We ran r2SCAN+rVV10 with HSE06 band edges on Os(0001)/LiGaO2(100) and found that its electron Schottky barrier is 1.79 eV. When the FeNi3(111) (Pm-3m)/Ge4As2Te7(0001) (R-3m) interface is calculated with r2SCAN+rVV10 with HSE06 band edges (remark: this method failed a lab check: a barrier's change between two metals on one substrate), the electron Schottky barrier is 0.03 eV. We ran r2SCAN+rVV10 with HSE06 band edges on the PtIn2(110) (Fm-3m)/BaAu2P4(001) (Fddd) interface (remark: this method failed a lab check: a barrier's change between two metals on one substrate) and found that its electron Schottky barrier is 0.44 eV and its hole Schottky barrier is 0.32 eV. When the CuS(0001) (P6_3/mmc)/Te2O5(001) (P2_1) interface is calculated with r2SCAN+rVV10 with HSE06 band edges (remark: this method failed a lab check: a barrier's change between two metals on one substrate), the electron Schottky barrier is 0.24 eV and the hole Schottky barrier is 3.09 eV. When MgIn on AlN(000-1) is calculated with r2SCAN with HSE06 band edges (remark: this method failed its lab check), the electron Schottky barrier is 1.70 eV. When the monolayer PbI2/Cd(10-10) interface is calculated with r2SCAN+rVV10 with HSE06 band edges (remark: this method failed a lab check: a barrier's change between two contacts, against spectra), the electron Schottky barrier is -0.303 eV. When the monolayer MoSe2/Ti0.8Al0.2O1.9 interface is calculated with r2SCAN with hybrid band edges (remark: a learned potential made the glass; this method failed its lab check), the band offset CBM(Ti0.8Al0.2O1.9) − CBM(MoSe2) is 0.21 eV. We ran r2SCAN with HSE06 band edges on the Nb3Ga2–InGaAs2(001) interface (remark: this method failed its lab check) and found that its electron Schottky barrier is -0.01 eV and its hole Schottky barrier is 0.53 eV. When P63/mmc Ti2GaN(0001) on Pbca HfO2(010) is calculated with r2SCAN+rVV10 with HSE06 band edges (remark: this method failed a lab check: a barrier's change between two metals on one substrate), the electron Schottky barrier is 1.02 eV and the hole Schottky barrier is 4.97 eV. We ran r2SCAN with HSE06 band edges on the WSi2–Cd2SeTe(001) interface (remark: this method failed a lab check: a barrier's change between two contacts on one III–V crystal; this method failed a lab check: a barrier's change between two nitrides or other such compounds on Si or Ge) and found that its electron Schottky barrier is 0.08 eV. We ran r2SCAN+rVV10 with HSE06 band edges on monolayer PbI2 on Ta2Se (remark: this method failed a lab check: a barrier's change between two contacts, against spectra) and found that its electron Schottky barrier is -0.464 eV. We ran r2SCAN with HSE06 band edges on the Y–AlGaAs2(001) interface (remark: this method failed a lab check: a barrier's change between two contacts on one III–V crystal; this method failed a lab check: a barrier's change between two nitrides or other such compounds on Si or Ge) and found that its electron Schottky barrier is 0.34 eV and its hole Schottky barrier is 1.40 eV.